Compound	Space group	System	Theory	Remark	V/N [A^3/atom]
La4Sc	No. 87	-	PET-MAD-S 1.6 (machine-learned potential)	doubtful: it relaxed to a cell whose proportions differ from the given one's by over 8%	34
CdSbI	P21/m	-	SCAN+rVV10	-	39
TaAu5	C2/m	at 6 GPa	PET-OMAD-S (machine-learned potential)	-	17
TaNb3Mo4	No. 25	-	r²SCAN	-	17
VMn3Ge2C2	No. 156	-	PBEsol	-	11
NaGeH3	No. 160	-	HSE06	-	17
Mg2Hg4SeS5	No. 8	-	PBEsol	-	25
AgCuCdSiSe4	I-4	+3.6% uniaxial strain along [110]	r²SCAN	-	24
K4CdP2	No. 166	-	PBEsol	-	35
TaAs2	No. 2	-	r²SCAN	-	18
Al2Se5	No. 87	-	PBEsol	-	24
Rb2HfBr6	No. 87	-	r²SCAN	-	35
Ga3AsSb2	No. 156	at p = 8 GPa	HSE06	-	24
BaScSe2	No. 166	-	SCAN	-	27
Sc2TeSe3	No. 1	-	PET-OMat-S (machine-learned potential)	-	27
Mg2CdO3	No. 164	+1.6% (10-10) biaxial strain	LDA	-	11
Pb6ZnSe7	I4/mmm	-	SevenNet-0 (machine-learned potential)	-	29
CaLu2Au3	No. 123	-	SCAN+rVV10	-	21
Mg4ZnO5	Immm	-	rigid-ion Morse (force field)	-	9
Hg3Zn4Se7	R3	-	PET-OMat-S (machine-learned potential)	-	26
L12 Mn3Ge	No. 221	-	PET-OMat-S (machine-learned potential)	-	12
GeSi5	Imm2	-2.25% uniaxial strain along [010]	PET-MAD-S 1.6 (machine-learned potential)	-	20
In3AlSbP3	No. 25	-	rev-vdW-DF2	-	27
MgPb3S4	No. 12	-	GAM	-	26